Calculated properties

Compound  System  Theory  Remark  Result
Si(111) with every top Si atom bearing a single H  etch step (*Si)3SiH + HBr(g) → (*Si)2SiHBr + *SiH (HBr breaking the Si-Si back bond), 1.15 nm² cell  ωB97M-V//r²SCAN+rVV10 with a CCSD(T) cluster correction  r2SCAN+rVV10 missed its lab check on barriers  intrinsic activation energy (relative to the adsorbed reactant) 1.83 eV; ETS − E_separated reactants 1.69 eV; Ea,rev 1.69 eV; effective activation energy Ea,eff (largest uphill climb from any state to a later one) 1.83 eV
gas-phase reaction Si(CH3)3(OC(CF3)(CHC(CF3)(O))) → Si(CH3)2(OC(CF3)(CHC(CF3)(O))) + CH3  -  r²SCAN-D4//PBE0-D3(BJ)  -  heat of reaction, ΔH, at 298 K 120.3 kJ/mol
isolated neutral B–Al atom pair  lowest electronic state found, relative to the separate atoms  scalar-relativistic PBE0  not checked against measurements  energy relative to the separated atoms at R = 0.07 Å 8518.0 eV; energy relative to the separated atoms at R = 0.1 Å 5077.3 eV; energy relative to the separated atoms at R = 0.125 Å 3567.6 eV; energy relative to the separated atoms at R = 0.15 Å 2629.4 eV; energy relative to the separated atoms at R = 0.2 Å 1590.9 eV; energy relative to the separated atoms at R = 0.25 Å 1067.3 eV
first intermediate in the aqueous oxidation of the Si-Si bond of Si(GeH3)(SiH3)(OH)-SiH3 (a cluster model of SiGe) by peracetic acid  3 further explicit waters, etchant at 1 mol/L, multistep oxidation; at this point: adduct  B3LYP-D4/C-PCM  -  Si–Si_LG distance (LG: leaving group) 2.360 Å